{"formula": "monoclinic zirconium oxide", "sg": "P2₁/c", "case": "Ca_Zr–Ti_Zr center, charge -1, spin 1/2, about C1 symmetry, nucleus: Zr with 7 O at 2.05 to 2.22 Å, 2.2 Å from the atom with the most spin", "xc": "DD-PBE0 on HSE06 geometries", "remark": "this charge is never the stable one; the isotropic part is numerically unsure by about 3 MHz; the isotropic part lacks core polarization", "isotropic ⁹¹Zr hyperfine coupling a [MHz]": 6.17}
{"formula": "HZO (HfZrO₄)", "sg": "Pc", "case": "Y_Zr–Hᵢ center, polar orthorhombic phase, Hf and Zr in alternate (001) planes, charge +1, spin 1/2, about C1 symmetry, nucleus: Zr with 7 O at 2.07 to 2.20 Å and 1 H at 2.43 Å, 3.2 Å from the atom with the most spin", "xc": "DD-PBE0 on HSE06 geometries", "remark": "a lower, rearranged state exists; the isotropic part is numerically unsure by about 3 MHz; the isotropic part lacks core polarization", "isotropic ⁹¹Zr hyperfine coupling a [MHz]": 2.68}